Simulation summary

| Compound | Symmetry | Case | Theory | Remark | Result |
|---|---|---|---|---|---|
| Li4SiB2 | No. 187 | - | r2SCAN, for the best-conducting or the mean polarisation | above a zero of ε1 at 0.71 eV that is too damped to count | lowest plasmon energy for the electric field along the most conductive direction or averaged over directions 7.47 eV |
| Rb3NaCuSiAs3 | No. 174 | - | r2SCAN+rVV10 | - | enthalpy of formation -0.44 eV atom⁻¹ |
| Y4ZrRuRhN | Cc | - | r2SCAN | - | enthalpy of formation -0.85 eV atom⁻¹ |
| Ca3In2O4 | P-3m1 | - | r2SCAN | - | K0 39 GPa |
| hafnium molybdenum nitride Hf5Mo9N5 | No. 123 | - | phonons alone in r2SCAN, at 300 K | - | electron MFP at room temperature from r²SCAN 7.7 nm |
| scandium hafnium selenide Sc2HfSe4 | No. 65 | - | r2SCAN | - | shear modulus 45 GPa; Young modulus 111 GPa |
| AgCdGaTeSe2 | No. 20 | - | r2SCAN | - | D_calc 5.68 g/cc; E_hull (compound itself excluded from the hull) 23 meV atom⁻¹; cohesive energy 2.89 eV atom⁻¹ |
| Na2MgNbS2F3 | P-6m2 | - | r2SCAN | - | shear modulus 42 GPa; Young modulus 106 GPa |
| NaLi2In3Se3S3 | No. 157 | - | r2SCAN | - | magnetization M 0.00 μ_B/atom |
| Y4Rh3PtSbTe3 | R3m | temperature: 600, bands: hse06, carriers: holes, doping: 19 | strained cells' levels (r2SCAN, without spin-orbit coupling) | - | deformation potential constant for holes 2.4 eV |
| Mg-Rh-Al compound Mg2Rh3Al5 | No. 166 | - | r2SCAN | - | enthalpy of formation -0.66 eV atom⁻¹ |
| titanium vanadium oxide TiV2O6 | No. 58 | - | r2SCAN+U, with HSE06's ε∞ | - | highest optical phonon frequency for q → 0 including the nonanalytic term 874 cm^-1; maximum refractive index n over all polarization directions 2.65 |
| RbCu2NbTe4 | Ama2 | - | r2SCAN+rVV10 | - | K0 24 GPa |
| barium hafnium selenide BaHfSe3 | No. 61 | - | r2SCAN+rVV10 | - | D_calc 6.49 g/cc; cohesive energy 5.31 eV atom⁻¹ |
| potassium strontium oxide K5Sr2O2 | No. 121 | - | r2SCAN | - | cell volume per atom 51.4 A^3/atom |
| Sc4TiO8 | Amm2 | - | r2SCAN | - | optical permittivity ε_opt 4.19; wavenumber of the lowest optical phonon at the Γ point 60 cm^-1; highest optical phonon frequency for q → 0 including the nonanalytic term 822 cm^-1; mean wavenumber of the polar vibrational modes 121 cm^-1 |
| Mg-Zr compound Mg4Zr | No. 187 | - | r2SCAN | - | D_calc 2.80 g/cc; cohesive energy 2.49 eV atom⁻¹; N(EF) 0.556 per eV per atom |
| lithium magnesium nitride Li5MgN4 | No. 83 | - | r2SCAN | - | enthalpy of formation -0.27 eV atom⁻¹ |
| MgGe3Te4 | No. 8 | - | r2SCAN+rVV10 | - | enthalpy of formation -0.27 eV atom⁻¹ |
| 1T-TaSe2 | P-3m1 | - | LDA | - | enthalpy of formation -0.82 eV atom⁻¹ |
| Zr3Te2I6 | P-3m1 | (0001) surface | r2SCAN+rVV10 | - | surface energy γ 0.14 J/m^2 |
| TlSrHfTaO6 | No. 129 | temperature: 300 | HSE06 | - | κL along c at room temperature (HSE06, phonon BTE) 3.07 W/m·K |
| Sr6Nb7O21 | R-3 | (3-1-21) surface | r2SCAN+rVV10 | - | surface energy γ 1.59 J/m^2 |
| zincblende InP | No. 216 | wavelength: 670, thickness: 2000, diameter: 20, bias: 3, gap: HSE06, bands: semilocal | AMSET (on r2SCAN's bands) | - | photodiode electron mobility μn 3085.5 cm2/V·s; μp in the photodiode 137.3 cm2/V·s |